First-principles data

- CaNb2O4 [Pbcm]: r2SCAN energy above hull (E_hull) 0.0 meV atom⁻¹, cohesive energy of the solid 6.69 eV atom⁻¹, density 5.47 g/cm^3